* SrMgIn$_2$ in Fm$\bar{3}$m: HSE06 hybrid DFT volume 27.7 Å³ per atom
* Be$_3$ZnO$_4$ in I$\bar{4}$2m: DD-RSH-CAM theoretical smallest direct gap 8.234 eV
* Cr$_2$In in I4/mmm: HSE06 hybrid DFT elastic Debye temperature 491.6 K
* Co$_2$Pt$_8$ZnCd in I4/mmm, at 15 GPa: GGA-PBEsol lowest optical phonon at the zone centre (negative if imaginary) 66.61 cm⁻¹